SnCsIBr2 perovskite in P4/mmm, tetragonal | r2SCAN | a-axis length 5.846 Å | cell length c 6.258 Å | density 4.179 g cm⁻³ | mean nearest-neighbour distance 3.206 Å | shortest Sn–X distance (X in the first shell) 2.923 Å | longest Sn–X distance (X = first-shell neighbor) 3.129 Å
HfTaTi2Si4 (hafnium tantalum titanium silicide) in Pmm2, orthorhombic, at a pressure of 9 GPa | PBE | longest Ti–X distance (X = first-shell neighbor) 2.842 Å | volumetric strain -6.381 %
CoTe in P63/mmc | r2SCAN | density 9.004 g cm⁻³ | mean nearest-neighbour distance 2.597 Å | a-axis length 3.863 Å | cell length c 5.324 Å | avg. NN distance at the Co site (8 neighbors) 2.613 Å [measured: density 8.77 g/cm³ (B8), a = 3.886, c = 5.36 Å (NiAs type)]
Sr2HfTiO6 (strontium hafnium titanium oxide) in Amm2, orthorhombic | PBE | volume per atom 13.3 Å³/atom
dhcp lanthanum in P6_3/mmc, hexagonal, initially P63/mmc | rSCAN (remark: doubtful) | average electron speed at the Fermi level 2.871 10⁵ m/s
Sb2Se2Te in R3m, rhombohedral, biaxially strained by +3% in the (0001) plane | PET-MAD-S 1.6+D3(BJ) (machine-learned potential) | lowest zone-center optical phonon frequency (negative if imaginary) 45.12 cm^-1
PdAu in R-3m, -1.5% biaxial strain in the (10-10) plane | PBEsol | density of states within about 0.2 eV of the Fermi energy 0.658 states/eV per atom | average electron speed at the Fermi level 5.031 10⁵ m/s | strain energy 5.718 meV atom⁻¹ | average of the two in-plane principal stresses (tension taken as positive) -3.824 GPa
V10Ge3Si3 in Fmm2, orthorhombic | PBE | net magnetization 0.00 μ_B/atom
sulvanite-type copper tantalum sulfide | PBEsol | volume per atom 20.1 Å³/atom
Sn2Cd2Se3S in I4/mmm, tetragonal, at a pressure of 1 GPa | PET-MAD-S 1.6 (machine-learned potential) | volume per atom 24.0 Å³/atom
SnHf2Se4Te2 in P3m1, trigonal | r2SCAN+rVV10 | density of states within about 0.2 eV of the Fermi energy 0.121 states/eV per atom
Pb2Cs2Cl3Br3 in P-4m2, tetragonal, biaxially strained by +2% in the (001) plane | PBEsol | a-axis length 5.863 Å | cell length c 11.43 Å | density 4.335 g cm⁻³ | mean nearest-neighbour distance 3.115 Å | shortest Cs–X distance (X in the first shell) 4.016 Å | longest Cs–X distance (X = first-shell neighbor) 4.174 Å